DFT results

SOGGA gives RbScHgF₆ in P312, trigonal a C13 of 18.22 GPa, a C33 of 22.76 GPa, a C44 of 10.70 GPa and a Poisson's ratio (Voigt–Reuss–Hill average) of 0.345. PBEsol gives a (110)-oriented film of Fe₄CoAl (about 8 Å thick, with indium in place of the outermost aluminum) an average nearest-neighbor distance of 2.388 Å, a thickness excluding van der Waals radii of 7.383 Å and a distance from a substituted site to the nearest host atom in the film of 2.640 Å. PBEsol predicts that the (001) surface of AlSiP3 in Pnma (12.1 Å film) has an ionisation energy of 5.1 eV. PBEsol gives the (101̄0) surface plane of Rb₂NaP in P6₃/mmc, hexagonal (9.1 Å thick layer) an E_vac − E_CBM of 2.2 eV. HSE06 gives the (100) surface plane of La₂Pt₂In in P4/mbm, tetragonal (3.9 Å thick layer) (remark: doubtful: it includes the strain energy of another functional's geometry) a γ_surf of 1.1 J/m^2. rev-vdW-DF2 gives the (112̄0) surface plane of Ti₃TaC₂N₂ in R3̄m, rhombohedral (6.1 Å thick layer) a density of states within about 0.2 eV of the Fermi energy of 0.502 states/eV per atom. r2SCAN predicts that the (100) surface of Ca3Ag2Zn in Cmmm (12.8 Å film) (remark: doubtful: it includes the strain energy of another functional's geometry) has a γ_surf of 0.7 J/m^2. PBEsol predicts that indium on the germanium site (site 4 of 4) in Sn₅Ge₇ in P2, monoclinic (substituted fraction x = 1/14) has a ΔE_sub of 0.4 eV. HSE06 gives the (010) surface plane of ordered Cd₀.₈Hg₀.₂S₀.₆Te₀.₄ in Cm, monoclinic (4.3 Å thick layer) a theoretical min. direct gap of 2.767 eV. MVS predicts that a (112̄0)-oriented film of Gd₂O₃ (slab thickness of about 7 Å) has a net magnetic moment μ of 2.8 μ_B/atom. rVV10 predicts that NbSnTe3Se in Pm has a compression modulus of 28 GPa. PBEsol gives La₂Sc₂Bi₂P in I4/mmm, tetragonal a density of states within about 0.4 eV of the Fermi energy of 0.887 states/eV per atom. r²SCAN+D3(BJ) predicts that neutral sulfur on the platinum site (next to 3 S, 1 Se and 2 Te) in ordered PtSSe₀.₅Te₀.₅ in Cm, monoclinic (36-atom supercell, referenced to the pure elements) has a defect formation enthalpy ΔH_f of 2.3 eV. r2SCAN gives HfPtPdCu in I4̄m2, tetragonal a theoretical electronic band gap of 0.0 eV. PBEsol gives La₂YRh₄Sb₃ in P4̄m2, tetragonal a density of states within about 0.4 eV of the Fermi energy of 0.720 states/eV per atom. r2SCAN predicts that a neutral vacancy on the tellurium sublattice in Ta₄CuTe₄Se₄ in I4̄m2, tetragonal (26-atom simulation cell) has a maximum host-atom displacement Δr_max of 0.335 Å.